Within DFT (PBEsol), Pt replacing Au (PtAu) (site 1 of 3) in triclinic scandium gold oxide ScAu3O6 (No. 2) (1 in 9) is found to have a total spin magnetic moment of the cell of 1 Bohr magnetons and a largest atomic spin magnetic moment of 0.339 Bohr magnetons.
Within hybrid DFT (HSE06), Tl replacing Pb (TlPb) in tetragonal lead iron niobium oxide Pb2FeNbO6 (No. 139) (1 in 6) (remark: not the ground state; doubtful) is found to have a total spin magnetic moment of the cell of 14 Bohr magnetons.
Mo replacing Mg (MoMg) in β-NaFeO2-type magnesium silicon nitride (1 in 8) was studied in mTASK, where its total spin magnetic moment of the cell equals 2.002 Bohr magnetons and its largest atomic spin magnetic moment equals 1.627 Bohr magnetons.
Erbium incorporated on the indium sublattice in zincblende indium nitride (1 in 16) was studied in MS-PBEl, where its total spin magnetic moment of the cell equals 3.074 Bohr magnetons and its largest atomic spin magnetic moment equals 2.866 Bohr magnetons.
A neutral La-on-Ba antisite (LaBa) in rhombohedral barium lanthanum ruthenium oxide Ba2LaRuO6 (No. 148) (30-atom cell) was studied in DFT (PBEsol) (remark: not the ground state), where its total spin magnetic moment of the cell equals 8 Bohr magnetons and its largest atomic spin magnetic moment equals 1.538 Bohr magnetons.
Within DFT (PBEsol), F replacing O (FO) (next to 6 Ba) in rhombohedral barium nickel oxide Ba3NiO4 (No. 167) (1 in 16) is found to have a total spin magnetic moment of the cell of 7 Bohr magnetons and a largest atomic spin magnetic moment of 1.168 Bohr magnetons.
Si substituting for N (6-fold site) in BaHfN2 (P4/nmm) (1 in 16) was studied in DFT (r2SCAN), where its total spin magnetic moment of the cell equals 1 Bohr magnetons and its largest atomic spin magnetic moment equals 0.334 Bohr magnetons.
Rh replacing Te (RhTe) in rhombohedral tellurium trioxide (No. 167) (1 in 8) was studied in mBJ, where its total spin magnetic moment of the cell equals 3 Bohr magnetons and its largest atomic spin magnetic moment equals 1.006 Bohr magnetons.
A neutral Be-on-Ag antisite in BeAgVO4 (I-4) (35-atom cell) was studied in DFT (r2SCAN), where its total spin magnetic moment of the cell equals 1 Bohr magnetons and its largest atomic spin magnetic moment equals 0.212 Bohr magnetons.
Sb replacing S (SbS) in rhombohedral ordered Mg0.5Hg0.5S (No. 166) (1 in 14) was studied in WC, where its total spin magnetic moment of the cell equals 1 Bohr magnetons and its largest atomic spin magnetic moment equals 0.552 Bohr magnetons.
Ta replacing Bi (TaBi) (site 1 of 3) in nevskite (bismuth monoselenide) (No. 164) (1 in 18) was studied in rVV10 (remark: doubtful: the moment doesn't fit the electron count, so bands are partly filled on this k-mesh), where its total spin magnetic moment of the cell equals 1.324 Bohr magnetons and its largest atomic spin magnetic moment equals 0.604 Bohr magnetons.
Re replacing Mg (ReMg) in wurtzite magnesium telluride (No. 186) (1 in 24) was studied in DFT (LDA), where its total spin magnetic moment of the cell equals 5.004 Bohr magnetons and its largest atomic spin magnetic moment equals 3.363 Bohr magnetons.
Within r2SCAN+D3(BJ), the neutral F interstitial (F_i) in trigonal potassium cadmium bismuth chloride KCdBiCl6 (No. 149) (27-atom cell) is found to have a total spin magnetic moment of the cell of 1 Bohr magnetons and a largest atomic spin magnetic moment of 0.439 Bohr magnetons.
P substituting for O (site 3 of 4) in Ba2WO5 (Pnma) (1 in 20) was studied in SOGGA (remark: doubtful: the moment doesn't fit the electron count, so bands are partly filled on this k-mesh), where its total spin magnetic moment of the cell equals 0.502 Bohr magnetons and its largest atomic spin magnetic moment equals 0.155 Bohr magnetons.
P replacing O (PO) (3-fold site) in orthorhombic Zr3GeO8 (No. 42) (1 in 16) was studied in TASK, where its total spin magnetic moment of the cell equals 0.997 Bohr magnetons and its largest atomic spin magnetic moment equals 0.364 Bohr magnetons.
Within DFT (LDA), N replacing O (NO) (1-fold site) in monoclinic AgCrO3F (No. 12) (1 in 12) is found to have a total spin magnetic moment of the cell of 1 Bohr magnetons and a largest atomic spin magnetic moment of 0.447 Bohr magnetons.